Simulation summary

TASK predicts that a regular C-C bond with added S near the interface of SiO2 on the polar faces of 4H-SiC (model 4) (depth 1.1 Å in the 4H-SiC, SiO2 on Si-face (0001), interface 1) (remark: one site in one model; one charge is only metastable; the defect moves or rebonds away from this site; the same calculation in HSE06 missed its lab check) has a thermodynamic charge-state transition energy (+2/+1) measured from the valence band top of 4H-SiC of -0.07 eV, a thermodynamic charge-state transition energy (+2/0) measured from the valence band top of 4H-SiC of -0.25 eV, a thermodynamic charge-state transition energy (+1/0) measured from the valence band top of 4H-SiC of -0.42 eV, a thermodynamic charge-state transition energy (0/-1) measured from the valence band top of 4H-SiC of 4.19 eV and a thermodynamic charge-state transition energy (0/-2) measured from the valence band top of 4H-SiC of 3.65 eV.